hybrid DFT (HSE06) gives Ge on Si's site in α-quartz SiO2 (P3221) (charge -1, spin 1/2, about C1 symmetry, nucleus: O with 1 Si at 1.59 Å and 1 Ge at 1.80 Å, 1.8 Å from the atom with the most spin) (remark: a lower, rearranged state exists) a N_p↑ − N_p↓ in the atom's PAW sphere of 0.020 electrons. DFT (r2SCAN) gives an In atom (neighbours O at 1.98, 2.26, 2.35, 2.39 and 2.51 Å; H at 1.79 Å; nearest metal Ga at 3.10 Å; 1.79 Å from the defect) at an O vacancy holding two H (charge +2; as one H on metal and a hydroxyl; the missing O was bonded to 3 In and 1 Zn; nearest metals In at 2.0 Å, In at 2.3 Å, In at 2.4 Å, Zn at 2.4 Å and Zn at 3.0 Å) in amorphous InGaZnO4 (remark: such values missed their lab check, which had only other elements; a learned potential made the glass) a quadrupole coupling constant C_Q of ¹¹⁵In of -527 MHz and an EFG asymmetry parameter η of 0.28.